{"compound": "ScTi5", "space_group": "P-62m, no. 189", "system": "on the lattice of ScHf5", "method": "M06-SX", "theoretical band gap [eV]": 0.00}
{"compound": "Mg2ZrPt3", "space_group": "P4/mmm, no. 123", "system": "on the lattice of Mg2TaPt3", "method": "optB86b-vdW", "theoretical band gap [eV]": 0.00}
{"compound": "Ca2CdAsSb", "space_group": "Cmc21", "method": "HSE06", "theoretical band gap [eV]": 1.35}
{"compound": "ordered TlOCl0.5I0.5", "space_group": "Pmm2, no. 25", "system": "+1.2% biaxial strain in the (001) plane", "method": "HSE06+D3(BJ)", "theoretical band gap [eV]": 0.72}
{"compound": "Si3CGe2", "space_group": "I-4m2, no. 119", "system": "-2.4% uniaxial strain along [110]", "method": "optPBE-vdW", "theoretical band gap [eV]": 0.00}
{"compound": "ordered HfS1.5Se0.5", "space_group": "C2/m, no. 12", "method": "vdW-DF-C09", "theoretical band gap [eV]": 0.69}
{"compound": "RuZnGa2", "space_group": "P4/mmm, no. 123", "method": "HSEsol+SOC", "theoretical band gap [eV]": 0.00}
{"compound": "Cu2Pt3", "space_group": "P-3m1, no. 164", "method": "HSE06", "theoretical band gap [eV]": 0.00}
{"compound": "Ta2Nb7", "space_group": "C2/m", "system": "+2% biaxial strain in the (100) plane, other dimensions held", "method": "HSE12s", "theoretical band gap [eV]": 0.00}
{"compound": "FeCoTe2", "space_group": "P-3m1, no. 164", "method": "r2SCAN", "theoretical band gap [eV]": 0.00}
{"compound": "Al2Rh", "space_group": "C2/m", "method": "LDA", "theoretical band gap [eV]": 0.00}
{"compound": "La2Ge2Se", "space_group": "R-3m", "system": "at 6 GPa", "method": "r2SCAN", "theoretical band gap [eV]": 0.00}